DFT results

Within PBE, Ti2N2O (No. 9) ((001) biaxial strain, ε = -1.2%) is found to have a strain energy per atom of 4.443 meV per atom and an average in-plane stress (tensile positive) of -5.420 GPa.
Within Stillinger-Weber (force field), Cd3ZnS4 (No. 8) ([100] axis strained uniaxially by +1.2%) is found to have a strain energy per atom of 1.038 meV per atom and a σ_uniaxial (tensile > 0) of 1.192 GPa.
Within SevenNet-l3i5 (machine-learned potential), MgCdTi2O6 (No. 146) ([1-100] axis strained uniaxially by -1.2%) is found to have a strain energy per atom of 0.992 meV per atom and a σ_uniaxial (tensile > 0) of -2.333 GPa.
InAlPSb (No. 160) ((0001) biaxial strain, ε = +2.4%) was studied in PBEsol, where its strain energy per atom equals 10.13 meV per atom and its average in-plane stress (tensile positive) equals 2.459 GPa.
Fe3PtPd4Ni4 (No. 25) (applied [100]–[010] shear of +2.25%) was studied in MACE-MPA-0 (machine-learned potential), where its strain energy per atom equals 2.296 meV per atom and its shearing stress equals 2.459 GPa.
Within SevenNet-l3i5+D3(BJ) (machine-learned potential), MgCd3S2Se2 (No. 8) ((001) biaxial strain, ε = -2%) is found to have a strain energy per atom of 3.302 meV per atom and an average in-plane stress (tensile positive) of -1.003 GPa.
Within PBE+D3(BJ), In3GaTe2Se2 (No. 156) ((0001) biaxial strain, ε = +0.5%) is found to have a strain energy per atom of 0.207 meV per atom and an average in-plane stress (tensile positive) of 0.342 GPa.
Within PET-OMat-S (machine-learned potential), SiGe (No. 166) ((10-10) biaxial strain, ε = +1%) is found to have a strain energy per atom of 2.147 meV per atom and an average in-plane stress (tensile positive) of 1.567 GPa.
FeCoNi (No. 107) ((100) biaxial strain, ε = +2%) was studied in EAM (force field), where its strain energy per atom equals 7.660 meV per atom and its average in-plane stress (tensile positive) equals 5.299 GPa.
zincite (ZnO) (+1.5% [11-20] uniaxial strain, lateral dimensions fixed) was studied in PBE+D3, where its strain energy per atom equals 1.757 meV per atom and its σ_uniaxial (tensile > 0) equals 2.949 GPa.
Mn7FeNi8 (No. 69) (+1% [100] uniaxial strain, lateral dimensions fixed) was studied in PET-OMat-S (machine-learned potential) (remark: doubtful), where its strain energy per atom equals 0.639 meV per atom and its σ_uniaxial (tensile > 0) equals 1.663 GPa.
Within PET-MAD-S 1.6 (machine-learned potential), Cd2V2O7 (No. 12) ((001) biaxial strain, ε = -2.4%) is found to have a strain energy per atom of 4.395 meV per atom and an average in-plane stress (tensile positive) of -2.130 GPa.
Ag4SbAs (P4mm) (-1.5% uniaxial strain along [100]) was studied in PET-OMat-S (machine-learned potential), where its strain energy per atom equals 0.497 meV per atom and its σ_uniaxial (tensile > 0) equals -0.503 GPa.
Sc5InN6 (No. 65) (applied [100]–[001] shear of +1.5%) was studied in SevenNet-0 (machine-learned potential), where its strain energy per atom equals 0.941 meV per atom and its shearing stress equals 1.713 GPa.
Ta2O5 (No. 59) ((001) biaxial strain, ε = +0.75%) was studied in LDA (remark: doubtful: it includes the strain energy of another functional's geometry), where its strain energy per atom equals 4.841 meV per atom.
Within PET-OMat-S (machine-learned potential), tetragonal perovskite PbTiO3 ((110) biaxial strain, ε = -1.5%) (remark: doubtful: it relaxed to a cell whose proportions differ from the given one's by over 8%) is found to have a strain energy per atom of 3.125 meV per atom and an average in-plane stress (tensile positive) of -2.476 GPa.
TiSi2O6 (C222) (+1.2% biaxial strain in the (100) plane) was studied in rigid-ion Morse (force field), where its strain energy per atom equals 2.431 meV per atom and its average in-plane stress (tensile positive) equals 2.100 GPa.
Within SevenNet-l3i5 (machine-learned potential), In2PSb (No. 160) ([1-100] axis strained uniaxially by -1.2%) is found to have a strain energy per atom of 0.712 meV per atom and a σ_uniaxial (tensile > 0) of -0.599 GPa.
rutile GeO2 (P42/mnm) (+2% uniaxial strain along [100]) was studied in PBEsol, where its strain energy per atom equals 1.915 meV per atom and its σ_uniaxial (tensile > 0) equals 3.649 GPa.
Within SevenNet-l3i5 (machine-learned potential), cubic SrTiO3 (Pm-3m) (+1.5% uniaxial strain along [111], other dimensions held) is found to have a strain energy per atom of 2.498 meV per atom and a σ_uniaxial (tensile > 0) of 4.303 GPa.
Within PBE, Ba2SrTi3O9 (Cmmm) (-2.25% uniaxial strain along [001], other dimensions held) is found to have a strain energy per atom of 6.690 meV per atom and a σ_uniaxial (tensile > 0) of -7.363 GPa.
Within r2SCAN, a free-standing 2D crystal of WSeTe (under an in-plane biaxial strain of +4.5%) is found to have a strain energy per atom of 51.89 meV per atom and a mean normal membrane stress (tension positive) of 4.994 N/m.
half-Heusler YPdBi (F-43m) (+1% uniaxial strain along [110]) was studied in PET-MAD-S 1.6 (machine-learned potential), where its strain energy per atom equals 0.829 meV per atom and its σ_uniaxial (tensile > 0) equals 1.043 GPa.
Within PBEsol, CuGaW2O8 (No. 3) (-3.6% [001] uniaxial strain, lateral dimensions fixed) is found to have a strain energy per atom of 14.15 meV per atom and a σ_uniaxial (tensile > 0) of -12.19 GPa.
Ba2ScGaO4F2 (No. 139) ((110) biaxial strain, ε = +0.5%) was studied in LDA, where its strain energy per atom equals 0.375 meV per atom and its average in-plane stress (tensile positive) equals 1.160 GPa.
coesite (SiO2) (-4.5% (001) biaxial strain, out-of-plane dimension fixed) was studied in non-SCC DFTB (tight binding), where its strain energy per atom equals 32.10 meV per atom and its average in-plane stress (tensile positive) equals -11.63 GPa.
CuPt-ordered InGaSb2 (-2.25% (0001) biaxial strain, out-of-plane dimension fixed) was studied in PET-OMat-S (machine-learned potential), where its strain energy per atom equals 10.66 meV per atom and its average in-plane stress (tensile positive) equals -2.372 GPa.
Within PET-OMat-S (machine-learned potential), SrCaMn2Bi4 (P4mm) (+1.2% uniaxial strain along [100]) (remark: not the ground state) is found to have a strain energy per atom of 0.691 meV per atom and a σ_uniaxial (tensile > 0) of 0.645 GPa.
AlInGa2O6 (No. 164) ((10-10) biaxial strain, ε = -1.5%) was studied in PBE, where its strain energy per atom equals 3.901 meV per atom and its average in-plane stress (tensile positive) equals -3.645 GPa.
hexagonal graphite (C) ((0001) biaxial strain, ε = +0.5%) was studied in GFN1-xTB (tight binding), where its strain energy per atom equals 1.974 meV per atom and its average in-plane stress (tensile positive) equals 7.311 GPa.
Within PET-OMat-S (machine-learned potential), α-NaAlO2 ([1-100] axis strained uniaxially by -1%) is found to have a strain energy per atom of 0.916 meV per atom and a σ_uniaxial (tensile > 0) of -2.962 GPa.
MoAl5 (No. 182) ([0001] axis strained uniaxially by -1%) was studied in EAM (force field), where its strain energy per atom equals 0.411 meV per atom and its σ_uniaxial (tensile > 0) equals -0.786 GPa.